First-principles data

According to hybrid DFT (HSE06), monoclinic GeSi3 [P2/m, No. 10] has a calculated smallest direct gap of 1.200 eV.

According to DFT-LDA, orthorhombic AgYS2 [Pmm2, No. 25] (same cell size and shape as YAgSe2) (remark: doubtful: the gap is so narrow that the bands may be crossed or inverted) has a calculated band gap of 0.02 eV.

According to DFT (PBEsol), monoclinic Zn4SSe3 [Cm, No. 8] has a lowest optical phonon at the zone centre (negative if imaginary) of 53.59 cm⁻¹.

According to PBEsol+D3(BJ), trigonal Ga2In2PAs3 [P3m1, No. 156] (remark: without LO-TO splitting) has a top optical phonon of 334 cm⁻¹.

According to HISS, monoclinic AlAgSSe [Pm, No. 6] has a calculated smallest direct gap of 1.563 eV.

At the hybrid DFT (HSE06) level, monoclinic SnCdCu2SSe3 [Cm, No. 8] shows a calculated smallest direct gap of 0.812 eV and a hole mass (harmonic mean over directions) of 0.248 m_e.

At the B3PW91 level, Ga6P2As3Sb [P-4m2] (+1% biaxial strain in the (001) plane) shows a calculated smallest direct gap of 1.501 eV.

At the MACE-MPA-0 (machine-learned potential) level, Sr2PdPtAg2Ge4 [C222] shows an energy of formation of -0.52 eV per atom.

According to mBJ, rhombohedral BaLi4Sb2 [R-3m, No. 166] has a mean electron mass of 0.47 electron masses.

According to DFT (PBEsol), tetragonal Tl2TeS4 [I4/m, No. 87] (remark: doubtful) has a mean electronic relative permittivity of 10.99 and a long-wavelength refractive index (mean over directions) of 3.315.

According to DFT (PBEsol), Mg3Zn2Se5 [I-4m2] has a hole mass (harmonic mean over directions) of 0.451 m_e, a shear modulus (Hill average) of 19.04 GPa, a Young's modulus (Hill average) of 51.08 GPa, an elastic constant C11 of 86.57 GPa and an elastic constant C12 of 27.83 GPa.

At the PET-MAD-S 1.6 (machine-learned potential) level, tetragonal Al3In2PAs4 [I-4m2, No. 119] (applied [001]–[100] shear of +1.2%) shows an energy relative to the unstrained cell of 0.508 meV/atom and a shear stress of 0.553 GPa.

According to WC, orthorhombic Zn3Mg2S4Se [Imm2, No. 44] has a volume of 21.6 Å³ per atom.

According to DFT (PBEsol), CsNaMoCl6 [P312] (-1.2% biaxial strain in the (0001) plane) has a density of states within about 0.2 eV of the Fermi level of 0.805 states/eV per atom, a spin polarisation near the Fermi level of 100 %, a largest spin moment on one atom of 1.427 μB, an energy relative to the unstrained cell of 0.489 meV/atom and a mean in-plane stress, positive in tension of -0.215 GPa.

At the mTASK level, Mg3N2 [R-3c] (at 4 GPa) shows a calculated smallest direct gap of 2.971 eV. In experiments on Mg3N2 (anti-bixbyite, Ia-3) at ambient pressure, the band gap is 2.8 eV.

At the r2SCAN+D3(BJ)-ATM level, tetragonal MgGeAs2 [I-42d, No. 122] shows a volume of 24.4 Å³ per atom.

At the optPBE-vdW level, cubic AgMoFr2I6 [Fm-3m, No. 225] shows a volume of 41.4 Å³ per atom.

According to PBEsol+D3, monoclinic Hg2Cs2Br2ICl3 [Pm, No. 6] has a calculated band gap of 2.11 eV.

According to DFT (PBEsol), monoclinic ZrLi2KCsTe4 [P2, No. 3] (remark: without LO-TO splitting) has a top optical phonon of 361 cm⁻¹.

At the hybrid DFT (HSE06) level, GaB2As2Sb [Imm2] shows a calculated band gap of 0.00 eV.

According to hybrid DFT (HSE06), hexagonal YSH [P6_3/mmc, No. 194] (+2% equibiaxial strain in (11-20)) (remark: without LO-TO splitting) has a top optical phonon of 1214 cm⁻¹.

At the PET-MAD-S 1.6 (machine-learned potential) level, Ti2TaMoNb2C6 [C2] (-0.5% biaxial strain in the (001) plane) shows a volume of 10.6 Å³ per atom.

According to DFT (PBEsol), Ti3TaIn2 [P4/mmm] (at 2.5 GPa) has a lowest optical phonon at the zone centre (negative if imaginary) of 98.74 cm⁻¹.

At the r2SCAN+SOC level, tetragonal InAuCo2 [P4/mmm, No. 123] shows a density of states within about 0.2 eV of the Fermi level of 0.869 states/eV per atom, a largest spin moment on one atom of 1.602 μB and a largest orbital moment on one atom, in size of 0.084 μB.

According to rVV10, rhombohedral Zr3HfF8 [R3m, No. 160] has a hole mass (harmonic mean over directions) of 0.997 m_e, a shear modulus (Hill average) of 39.23 GPa, a Young's modulus (Hill average) of 95.79 GPa, an elastic constant C11 of 225.9 GPa and an elastic constant C12 of 38.71 GPa.

According to hybrid DFT (HSE06), orthorhombic VRb2I3F [Immm, No. 71] (same cell size and shape as K2VI3F) has a largest spin moment on one atom of 2.431 μB.

At the DFT (r2SCAN) level, orthorhombic Nb6TaTi [Amm2, No. 38] (same cell size and shape as TiTaW6) shows an electron-phonon coupling constant λ of 1.389 and an electrons' mean free path at 300 K of 1.930 nm.

According to DFT (r2SCAN), hexagonal Sc2SeTe [P6_3/mmc, No. 194] has a resistivity at 300 K of 39.1 μΩ cm.

At the OFR2 level, tetragonal Ru3Nb2Ca [P4/mmm, No. 123] shows an energy of formation of -0.19 eV per atom.

At the DFT (PBEsol) level, hexagonal Ge3SiC4 [P-6m2, No. 187] shows a calculated smallest direct gap of 1.380 eV.

According to DFT-LDA, trigonal In3Rh2 [P-3m1, No. 164] ([0001] axis strained uniaxially by -1.6%) has a density of states within about 0.2 eV of the Fermi level of 0.636 states/eV per atom, an energy relative to the unstrained cell of 3.345 meV/atom and a uniaxial stress, positive in tension of -3.743 GPa.

According to hybrid DFT (HSE06), trigonal AlLaSi2 [P-3m1, No. 164] (remark: doubtful: it includes the strain energy of another functional's geometry) has an energy of formation of -0.57 eV per atom.